{"compound": "monoclinic LuBiO4", "space_group": "C2/c", "method": "HSE", "calculated Eg [eV]": 2.03}
{"compound": "orthorhombic Tl2O2FI", "space_group": "Pmm2", "method": "HSE06+D3(BJ)", "electronic density of states near the Fermi level (within about 0.4 eV) [states/eV per atom]": 0.078}
{"compound": "orthorhombic platinum silicide", "space_group": "Pnma", "method": "r2SCAN-L", "electronic density of states near the Fermi level (within about 0.2 eV) [states/eV per atom]": 0.249}
{"compound": "tetragonal perovskite barium titanate", "system": "-2.4% biaxial strain in the (110) plane", "method": "r²SCAN", "lowest optical-branch frequency at the BZ center (negative for an imaginary mode) [cm⁻¹]": -122.8, "direction-averaged optical dielectric constant": 5.688, "static refractive index n(0) averaged over directions": 2.385, "observed": "unstrained BaTiO3 (P4mm): electronic permittivity 5.76 (square of refractive index), refractive index 2.365 (at 546 nm)"}
{"compound": "h-BN", "space_group": "P63/mmc", "system": "+2.4% shear strain between [11-20] and [0001]", "method": "r2SCAN+rVV10", "calculated Eg [eV]": 4.71, "observed": "unstrained BN (hexagonal, P63/mmc): band gap 5.9 eV"}
{"compound": "Cd4S3Te", "space_group": "P-4m2", "method": "vdW-DF2", "remark": "without LO-TO splitting", "ω_max(Γ) [cm⁻¹]": 244}
{"compound": "monoclinic Hg7S2Se2Te3", "space_group": "C2/m", "method": "r²SCAN", "remark": "without LO-TO splitting", "ω_max(Γ) [cm⁻¹]": 188}
{"compound": "hexagonal titanium nitride", "space_group": "P-6m2", "method": "LDA (VWN)", "electronic density of states near the Fermi level (within about 0.2 eV) [states/eV per atom]": 1.002, "avg. Fermi velocity vF [10⁵ m/s]": 2.274, "largest on-site spin moment [Bohr magnetons]": 0.000}